ordered Cd0.2Hg0.4Zn0.4Se in I-4m2, #119 / DFT-PBEsol (remark: without LO-TO splitting) / highest zone-center phonon 211 cm-1
SnGaKS4 in I-4, #82 / DFT-r2SCAN (remark: without LO-TO splitting) / highest zone-center phonon 369 cm-1
Ni2ZrSi2 in I4/mmm, #139, -0.75% (110) biaxial strain / DFT-HSE06 (remark: without LO-TO splitting) / highest zone-center phonon 496 cm-1
HfTe in I41md, #109, +6.75% shear, axes [110] and [001] / DFT-r2SCAN (remark: without LO-TO splitting) / highest zone-center phonon 188 cm-1
AlAuPt2 in P4/mmm, #123 / HSE12 (remark: without LO-TO splitting) / highest zone-center phonon 199 cm-1
P2Se in P21/m, #11, +0.75% (001) biaxial strain / rVV10 (remark: without LO-TO splitting) / highest zone-center phonon 434 cm-1
ZrPt3S8 in P-3m1 / rVV10 (remark: without LO-TO splitting) / highest zone-center phonon 328 cm-1
In4P2AsSb in P3m1 / DFT-r2SCAN (remark: without LO-TO splitting) / highest zone-center phonon 319 cm-1
LiBiOSe in P4/nmm, -0.75% biaxial strain in the (001) plane / r2SCAN+D3(BJ) (remark: without LO-TO splitting) / highest zone-center phonon 490 cm-1
Tl4CdP4S in R3m, #160 / PET-OMAD-S (machine-learned potential) (remark: without LO-TO splitting) / highest zone-center phonon 318 cm-1
RhNaTe2 in P-3m1, #164 / PET-MAD-S 1.6 (machine-learned potential) (remark: without LO-TO splitting) / highest zone-center phonon 203 cm-1
marcasite-type RuN2 / DFT-PBEsol (remark: without LO-TO splitting) / highest zone-center phonon 1013 cm-1
TaReS3Te in P3m1 / rev-vdW-DF2 (remark: without LO-TO splitting) / highest zone-center phonon 382 cm-1
Al3Ga2InSb6 in P3m1, #156 / DFT-PBEsol (remark: without LO-TO splitting) / highest zone-center phonon 321 cm-1
PtBaSb2 in P2/m, #10 / MACE-MPA-0 (machine-learned potential) (remark: without LO-TO splitting) / highest zone-center phonon 172 cm-1
BiCa4Te2Br in I4/mmm, #139, at a pressure of 1 GPa / DFT-r2SCAN (remark: without LO-TO splitting) / highest zone-center phonon 187 cm-1